First-principles data

1. xanthiosite (trinickel bis(arsenate)) (#14): r2SCAN+U mean Bader charge on nickel atoms 1.39 e, mean Bader charge on arsenic atoms 2.79 e, mean Bader charge on oxygen atoms -1.22 e
2. strontium palladium silicide (Sr$_3$Pd$_{20}$Si$_6$) (#225): r²SCAN mean Bader charge on strontium atoms 1.36 e, mean Bader charge on palladium atoms -0.45 e, mean Bader charge on silicon atoms 0.81 e
3. intermetallic La$_2$CoNiSn$_4$ (#38): r²SCAN mean Bader charge on lanthanum atoms 1.48 e, mean Bader charge on cobalt atoms -0.47 e, mean Bader charge on nickel atoms -0.63 e, mean Bader charge on tin atoms -0.47 e
4. thallium manganese chromium oxide (TlMnCr$_2$O$_8$) (#12): r2SCAN+U mean Bader charge on thallium atoms 0.92 e, mean Bader charge on manganese atoms 1.95 e, mean Bader charge on chromium atoms 2.20 e, mean Bader charge on oxygen atoms -0.91 e
5. Nb2VGa2 (P4/mbm): r²SCAN mean Bader charge on niobium atoms 0.75 e, mean Bader charge on vanadium atoms 0.65 e, mean Bader charge on gallium atoms -1.08 e
6. C$_{14}$H$_{32}$B$_2$MnO$_{18}$ (#2): r2SCAN+rVV10 mean Bader charge on manganese atoms 1.61 e, mean Bader charge on hydrogen atoms 0.49 e, mean Bader charge on boron atoms 2.31 e, mean Bader charge on carbon atoms 0.12 e, mean Bader charge on oxygen atoms -1.32 e
7. C1 N1 P2 V4 (#164): r²SCAN mean Bader charge on vanadium atoms 1.40 e, mean Bader charge on carbon atoms -1.72 e, mean Bader charge on phosphorus atoms -1.08 e, mean Bader charge on nitrogen atoms -1.70 e
8. cesium lithium plutonium bromide (Cs$_3$Li$_2$PuBr$_9$) (#164): r2SCAN+U mean Bader charge on cesium atoms 0.87 e, mean Bader charge on lithium atoms 0.91 e, mean Bader charge on plutonium atoms 2.09 e, mean Bader charge on bromine atoms -0.72 e